* In2AlNSb2 in P3m1: HSE12s volume 25.6 Å³/atom
* MoFe8 in I4/mmm, on the lattice of MoCr8: r²SCAN (remark: doubtful) density of states within about 0.2 eV of the Fermi level 0.701 states/eV per atom, spin polarisation near the Fermi level -1.85 %, largest spin moment on one atom 2.650 μB
* AuLa$_{2}$Si$_{3}$ in P$\bar{6}$m2, no. 187: optB88-vdW formation energy -0.72 eV/atom
* Ga$_{3}$AgBa in I4mm, no. 107: WC density of states within about 0.2 eV of the Fermi level 0.430 states/eV per atom
* RbKPtH2 in R3m: LDA mean electron effective mass 0.65 m_e
* PtWS$_{2}$Se$_{2}$ in C2/m, no. 12: rVV10 bulk modulus 47 GPa
* delta-Al$_{3}$Ni$_{2}$ in P$\bar{3}$m1, no. 164: LDA calculated band gap 0.00 eV
* Li2ScYSe4 in P2/m: r²SCAN static dielectric constant 21.2